Formula; Space group; System; Method; Remark; Result
Si2N2O; Cmc21; Al on Si's site next to O on N's site, in its lowest form at each charge; HSE; "the supercell may bias an open shell's anisotropy; a charge isn't stable at this strain; not checked against measurements"; transition level above the valence band top at +2% biaxial strain in the (001) plane (+1/0) -0.003 eV
HfZrO4; Pc; W on Hf's site next to Y on Zr's site, an ordered alloy, in its lowest form at each charge; HSE; "the supercell may bias an open shell's anisotropy; it may have changed its form; not checked against measurements"; transition level above the valence band top at +2% biaxial strain in the (001) plane (0/-1) 3.733 eV